| Compound | Case | Method | Remark | Vacuum level at the polarization's positive face minus that at its negative face [eV] |
|---|---|---|---|---|
| vacuum-separated ZrO2 (001) slab containing 6 cation planes and constructed from the non-centrosymmetric orthorhombic structure (space group Pca2_1) | bulk polarization along c, 1×2 supercell, OH⁻ on the positive termination and H⁺ on the negative one, each at a coverage of 2 per 53 Å² cell | r2SCAN+rVV10 | not checked against measurements; sensitive to the arrangement of H | 0.90 |
| a free-standing (001) film of 6 cation layers cut from polar orthorhombic (Pca21) HfO2 | polar axis c, 1×2 cell, with 1 × (OH⁻ added on the positive face and H⁺ added on the negative face) per 52 Å² cell | r2SCAN on r2SCAN+rVV10 geometries | not checked against measurements; sensitive to the arrangement of H | 0.75 |
| vacuum-separated Hf0.5Zr0.5O2 (011) slab containing 6 cation planes and constructed from the non-centrosymmetric orthorhombic structure (space group Pca2_1) | Ps along c, interleaved Hf and Zr atomic layers, H⁺(ads) on the negative surface and OH⁻(ads) on the positive, 1 each per 37 Å² cell | r2SCAN on r2SCAN+rVV10 geometries | not checked against measurements; sensitive to the arrangement of H | 1.11 |